Calculated properties

* CaTiF₆ (calcium fluorotitanate) [Fm3̄m], electrons: r2SCAN with spin–orbit coupling (remark: The electrons are so heavy that they may hop rather than move in bands, which the calculation assumes) thermoelectric power at 300 K and a carrier density of 1e+18 cm⁻³ -834 uV/K, thermoelectric power at 300 K and a carrier density of 1e+19 cm⁻³ -636 uV/K, thermoelectric power at 300 K and a carrier density of 1e+20 cm⁻³ -437 uV/K, thermoelectric power at 300 K and a carrier density of 1e+21 cm⁻³ -238 uV/K
* InMnMgO₄ [P4₁22], calculated at 600 K: r2SCAN+U lattice thermal conductivity along the a axis within a single 100 nm grain 5.2 W/m-K, intragrain lattice thermal conductivity along b for a grain size of 100 nm 5.2 W/m-K, κL along c in a single 100 nm grain 3.8 W/m-K
* TeO2 [Pmc21]: r²SCAN index of refraction for a-polarized light 2.303, refractive index nb (E ∥ b) 2.168, refractive index for polarisation parallel to the c-axis 2.086 [lab value: TeO2 (phase not stated): refractive index = 2.18 (single crystal, in the basal plane, long-wavelength limit); TeO2 (tetragonal, P41212): refractive index = 2.4295 (at 589 nm, along c)]
* apatite-type barium arsenate chloride, calculated at 300 K: r²SCAN lattice thermal conductivity along the a axis within a single 100 nm grain 0.81 W/m-K, intragrain lattice thermal conductivity along b for a grain size of 100 nm 0.81 W/m-K, κL along c in a single 100 nm grain 1.0 W/m-K
* Cs2NaTlF6 [Fm-3m], holes: r2SCAN with spin–orbit coupling (remark: The holes are so heavy that they may hop rather than move in bands, which the calculation assumes) thermoelectric power at 300 K and a carrier density of 1e+18 cm⁻³ 858 uV/K, thermoelectric power at 300 K and a carrier density of 1e+19 cm⁻³ 660 uV/K, thermoelectric power at 300 K and a carrier density of 1e+20 cm⁻³ 461 uV/K, thermoelectric power at 300 K and a carrier density of 1e+21 cm⁻³ 263 uV/K
* BeNaAs [P6₃/mmc]: r²SCAN optical permittivity ε_opt 7.08, ionic dielectric constant ε_ion 3.85, RI 2.66, n_max − n_min 0.424, sub-bandgap reflectance 0.206, electronic contribution to the polarizability 8.95 Å³ per formula unit
* SnGe₃O₈ [Immm], calculated at 600 K: r²SCAN κ_lat (a axis) 13 W/m-K, lattice thermal conductivity along the b axis 10 W/m-K, phonon thermal conductivity parallel to c 7.2 W/m-K
* AlMnBaF₇ [C2/c]: r2SCAN+U u_rms(Ba) along a at 298 K 0.097 Å, b-axis RMS displacement of Ba at 298 K 0.097 Å, root-mean-square displacement of barium along the c axis at 298 K 0.101 Å, u_rms(Mn) along a at 298 K 0.112 Å, b-axis RMS displacement of Mn at 298 K 0.096 Å, root-mean-square displacement of manganese along the c axis at 298 K 0.090 Å
* Na₃Co(CO₃)(PO₄) (sodium cobalt carbonophosphate) [P2₁]: r2SCAN+U and HSE06 stiffness matrix element C11 112 GPa, stiffness matrix element C12 28.4 GPa, stiffness matrix element C13 50.9 GPa, stiffness matrix element C22 119 GPa, stiffness matrix element C23 60.0 GPa, stiffness matrix element C33 154 GPa
* Nb₂S₉ [P1̄], calculated at 300 K: r2SCAN+rVV10 κL 2.6 W/m-K, kL (no isotope scattering) 2.6 W/m-K, phonon thermal conductivity for a grain size of 100 nm 1.9 W/m-K, lattice heat diffusivity 1.6 mm²/s, volumetric heat capacity at constant volume 1.59 MJ/(m³ K), anharmonic phonon line width in % of frequency (heat-capacity-weighted average) 1.5
* K2ReF6 [P-3m1]: r²SCAN phonon cutoff frequency 617 cm⁻¹, average phonon frequency 238 cm⁻¹, Debye temperature from the mean phonon frequency 456 K, largest gap in the phonon spectrum 222 cm⁻¹, ZPVE 44.2 meV per atom, cV(298 K) 0.514 J g⁻¹ K⁻¹
* Li₂CaGeO₄ (lithium calcium germanate) [I4̄2m]: HSE06 optical permittivity ε_opt 3.02, RI 1.74, n_max − n_min 0.011, sub-bandgap reflectance 0.072, electronic contribution to the polarizability 8.30 Å³ per formula unit
* RuLu₆O₁₂ [R3̄], calculated at 600 K: r²SCAN 50% thermal conductivity accumulation frequency at 100 nm grain size 54 cm⁻¹, 90% thermal conductivity accumulation frequency at 100 nm grain size 374 cm⁻¹
* IrPTe [Pbca], holes: r2SCAN with spin–orbit coupling (remark: The undoped crystal's own electrons and holes change the coefficient by 10 μV/K or more up to 10¹⁸ per cm³ at 900 K, and the second set's often at heavier doping and lower temperature too. Those values hang on the gap, and on giving electrons and holes the same relaxation time. r2SCAN usually makes a gap too narrow. HSE06 gives these bands a gap of 1.54 eV) thermoelectric power at 600 K and a carrier density of 1e+18 cm⁻³ 650 uV/K, thermoelectric power at 600 K and a carrier density of 1e+19 cm⁻³ 452 uV/K, thermoelectric power at 600 K and a carrier density of 1e+20 cm⁻³ 258 uV/K, thermoelectric power at 600 K and a carrier density of 1e+21 cm⁻³ 88 uV/K
* MgAs₂Se₄ [R3̄m]: r2SCAN+rVV10 vibrational Helmholtz energy A_vib at 50 K 25 meV per atom, vibrational Helmholtz energy A_vib at 100 K 19 meV per atom, vibrational Helmholtz energy A_vib at 200 K -4 meV per atom, vibrational Helmholtz energy A_vib at 298 K -39 meV per atom, vibrational Helmholtz energy A_vib at 600 K -189 meV per atom, vibrational Helmholtz energy A_vib at 1000 K -447 meV per atom
* Ca(SCN)2·2H2O [Pnma], holes: r2SCAN with spin–orbit coupling thermoelectric power at 600 K and a carrier density of 1e+18 cm⁻³ 770 uV/K, thermoelectric power at 600 K and a carrier density of 1e+19 cm⁻³ 571 uV/K, thermoelectric power at 600 K and a carrier density of 1e+20 cm⁻³ 373 uV/K, thermoelectric power at 600 K and a carrier density of 1e+21 cm⁻³ 175 uV/K